Computed values

We ran r²SCAN+SOC on Al2Cu2S2TeSe (space group Cm) and found that its mean electron effective mass is 0.40 m_e. When Li2YSbTe2Se2 (space group P2/m) is calculated with LDA (remark: doubtful), the mean electron effective mass is 0.31 m_e. When Cu2TeI6 (space group R-3) is calculated with r²SCAN+D4, the mean electron effective mass is 0.50 m_e. When MgCdZnTe3 (space group R3m) is calculated with PBEsol, the mean electron effective mass is 0.10 m_e. We ran PBEsol on RhVGe (space group No. 216) and found that its mean electron effective mass is 0.32 m_e. We ran PBEsol+D3(BJ) on CdZnN4F4 (space group No. 12) and found that its mean electron effective mass is 0.86 m_e. When K2BaSrSb2 (space group P-4m2) is calculated with HSE06, the mean electron effective mass is 0.22 m_e. We ran HSE06 on BiAlZn2O6 (space group No. 146) and found that its mean electron effective mass is 0.30 m_e. We ran PBEsol on Cu2InGaO4 (space group Pnnm) and found that its mean electron effective mass is 0.48 m_e. When ordered Ge0.7Si0.3 (space group No. 160) is calculated with GFN1-xTB (tight binding) (remark: doubtful: the gap is so narrow that the bands may be inverted), the mean electron effective mass is 0.32 m_e. When Sr3BaH4P4 (space group No. 44) is calculated with HSE06, the mean electron effective mass is 0.59 m_e. When Pb5SnTe6 (space group No. 162) is calculated with LAK (remark: doubtful: the gap is so narrow that the bands may be inverted), the mean electron effective mass is 0.10 m_e. We ran TASK on CaSr2BaTe4 (space group No. 65) (remark: doubtful) and found that its mean electron effective mass is 0.38 m_e. When Rb2LiIrI4Br2 (space group C2/m) is calculated with LDA, the mean electron effective mass is 0.91 m_e. When K2TeO3 (space group No. 150) is calculated with PBEsol, the mean electron effective mass is 1.14 m_e. When Bi3Sr6I2Br (space group No. 12) is calculated with HISS, the mean electron effective mass is 0.21 m_e.